B₂LuRu₂ [I4/mmm, no. 139]; GGA-PBEsol; stiffness matrix element C33: 166.3 GPa; stiffness matrix element C44: 36.25 GPa; ν (Hill average): 0.154; longitudinal sound velocity vl (polycrystalline): 3.769 km/s; polycrystalline shear wave velocity: 2.412 km/s; Debye temperature from elastic wave velocities: 330.9 K
AgTa₈ [I4/mmm, no. 139]; GGA-PBEsol; stiffness matrix element C33: 271.0 GPa; stiffness matrix element C44: 86.85 GPa; ν (Hill average): 0.354; longitudinal sound velocity vl (polycrystalline): 4.198 km/s; polycrystalline shear wave velocity: 1.993 km/s; Debye temperature from elastic wave velocities: 256.8 K
Pb₃Sn [R3m, no. 160]; r²SCAN; stiffness matrix element C33: 53.56 GPa; stiffness matrix element C44: 10.85 GPa; highest phonon frequency at q = 0 for the cell used in the calculation: 142.3 1/cm; ν (Hill average): 0.331; longitudinal sound velocity vl (polycrystalline): 2.520 km/s; polycrystalline shear wave velocity: 1.266 km/s
HfP₂Ti₃ [I4mm, no. 107]; GGA-PBEsol; stiffness matrix element C33: 337.6 GPa; stiffness matrix element C44: 90.11 GPa; free-carrier plasma energy averaged over all directions: 3.814 eV; intraband plasma frequency ωp (E ∥ ab): 4.375 eV; Drude plasma frequency for light polarized along c: 2.316 eV; ρ0λ averaged over transport directions: 14.38 10⁻¹⁶ Ω m²
GaMgNi₂ [P6₃/mmc, no. 194]; GGA-PBEsol; stiffness matrix element C33: 126.5 GPa; stiffness matrix element C44: 44.52 GPa; ν (Hill average): 0.285; longitudinal sound velocity vl (polycrystalline): 5.186 km/s; polycrystalline shear wave velocity: 2.842 km/s; Debye temperature from elastic wave velocities: 394.7 K
Cl₂Li₄O [I4/mmm, no. 139]; GGA-PBEsol; stiffness matrix element C33: 76.21 GPa; stiffness matrix element C44: 26.90 GPa; ν (Hill average): 0.239; longitudinal sound velocity vl (polycrystalline): 6.274 km/s; polycrystalline shear wave velocity: 3.673 km/s; Debye temperature from elastic wave velocities: 515.6 K
Al₃AuP₄ [P3m1, no. 156]; GGA-PBEsol; stiffness matrix element C33: 153.8 GPa; stiffness matrix element C44: 18.81 GPa; ν (Hill average): 0.362; longitudinal sound velocity vl (polycrystalline): 5.544 km/s; polycrystalline shear wave velocity: 2.575 km/s; Debye temperature from elastic wave velocities: 315.4 K
AsIrSr [P6₃/mmc, no. 194]; GAM; stiffness matrix element C33: 82.21 GPa; stiffness matrix element C44: 23.42 GPa; ν (Hill average): 0.319; longitudinal sound velocity vl (polycrystalline): 3.674 km/s; polycrystalline shear wave velocity: 1.894 km/s; Debye temperature from elastic wave velocities: 218.3 K
InLu₂OSc [P4/mmm, no. 123]; GGA-PBEsol; stiffness matrix element C33: 163.9 GPa; stiffness matrix element C44: 58.95 GPa; ν (Hill average): 0.268; longitudinal sound velocity vl (polycrystalline): 4.303 km/s; polycrystalline shear wave velocity: 2.424 km/s; Debye temperature from elastic wave velocities: 303.1 K
Ga₂Se₄Sr [I422, no. 97]; GGA-PBEsol; stiffness matrix element C33: 93.27 GPa; stiffness matrix element C44: 21.63 GPa; highest phonon frequency at q = 0 for the cell used in the calculation: 283.0 1/cm; ν (Hill average): 0.244; longitudinal sound velocity vl (polycrystalline): 3.522 km/s; polycrystalline shear wave velocity: 2.049 km/s
Ir₃Se₈ [R3̄, no. 148]; r²SCAN; stiffness matrix element C33: 150.4 GPa; stiffness matrix element C44: 81.25 GPa; ν (Hill average): 0.231; longitudinal sound velocity vl (polycrystalline): 4.442 km/s; polycrystalline shear wave velocity: 2.626 km/s; Debye temperature from elastic wave velocities: 319.9 K
Pb5SnTe6 [P-3m1]; GGA-PBEsol; stiffness matrix element C33: 65.77 GPa; stiffness matrix element C44: 46.13 GPa; ν (Hill average): 0.244; longitudinal sound velocity vl (polycrystalline): 3.198 km/s; polycrystalline shear wave velocity: 1.860 km/s; Debye temperature from elastic wave velocities: 191.4 K
HfNb2Si2C5 [P3m1]; GGA-PBEsol; stiffness matrix element C33: 383.0 GPa; stiffness matrix element C44: 17.35 GPa; ν (Hill average): 0.372
YCuSi [P4/nmm]; HSE; stiffness matrix element C33: 158.4 GPa; stiffness matrix element C44: 67.91 GPa; ν (Hill average): 0.233; longitudinal sound velocity vl (polycrystalline): 5.759 km/s; polycrystalline shear wave velocity: 3.399 km/s; Debye temperature from elastic wave velocities: 423.8 K
ScPd2InGa2 [P-3m1]; GGA-PBEsol; stiffness matrix element C33: 133.3 GPa; stiffness matrix element C44: 23.57 GPa; ν (Hill average): 0.370; longitudinal sound velocity vl (polycrystalline): 4.238 km/s; polycrystalline shear wave velocity: 1.927 km/s; Debye temperature from elastic wave velocities: 252.3 K
Mo4InB2P [P-6m2]; GGA-PBEsol; stiffness matrix element C33: 343.2 GPa; stiffness matrix element C44: 137.8 GPa; ν (Hill average): 0.264; longitudinal sound velocity vl (polycrystalline): 6.527 km/s; polycrystalline shear wave velocity: 3.698 km/s; Debye temperature from elastic wave velocities: 512.1 K
Al₅As₄Sb [I4̄m2, no. 119]; GGA-PBEsol; stiffness matrix element C33: 99.58 GPa; stiffness matrix element C44: 46.80 GPa; ν (Hill average): 0.271; empirically estimated Vickers hardness: 5.526 GPa; longitudinal sound velocity vl (polycrystalline): 5.518 km/s; polycrystalline shear wave velocity: 3.091 km/s
Ge₂SbScSe₅ [P3m1, no. 156]; rVV10; stiffness matrix element C33: 37.73 GPa; stiffness matrix element C44: 19.06 GPa; ν (Hill average): 0.277
AgGeP [R3m, no. 160]; SOGGA; stiffness matrix element C33: 272.2 GPa; stiffness matrix element C44: 6.32 GPa; ν (Hill average): 0.330
YTiNbIr2 [I-4m2]; GGA-PBEsol; stiffness matrix element C33: 245.0 GPa; stiffness matrix element C44: 42.92 GPa; free-carrier plasma energy averaged over all directions: 3.763 eV; intraband plasma frequency ωp (E ∥ ab): 4.002 eV; Drude plasma frequency for light polarized along c: 3.232 eV; ρ0λ averaged over transport directions: 14.24 10⁻¹⁶ Ω m²
Ag₃ScSr₂ [P4/mmm, no. 123]; HSEsol; stiffness matrix element C33: 76.25 GPa; stiffness matrix element C44: 19.40 GPa; ν (Hill average): 0.306; longitudinal sound velocity vl (polycrystalline): 3.387 km/s; polycrystalline shear wave velocity: 1.792 km/s; Debye temperature from elastic wave velocities: 202.8 K
HfPtSi [P6₃mc, no. 186]; GGA-PBEsol; stiffness matrix element C33: 229.8 GPa; stiffness matrix element C44: 90.36 GPa; intraband plasma frequency ωp (E ∥ ab): 2.698 eV; ρ0λ averaged over transport directions: 39.01 10⁻¹⁶ Ω m²; ρ0λ within the basal plane: 36.73 10⁻¹⁶ Ω m²; ν (Hill average): 0.306
HfS₃TeZr [P3m1, no. 156]; optB88-vdW; stiffness matrix element C33: 42.73 GPa; stiffness matrix element C44: 11.05 GPa; ν (Hill average): 0.239
Ge₂LaPdSi [I4mm, no. 107]; GGA-PBEsol; stiffness matrix element C33: 151.6 GPa; stiffness matrix element C44: 57.57 GPa; ν (Hill average): 0.306; longitudinal sound velocity vl (polycrystalline): 4.819 km/s; polycrystalline shear wave velocity: 2.548 km/s; Debye temperature from elastic wave velocities: 317.3 K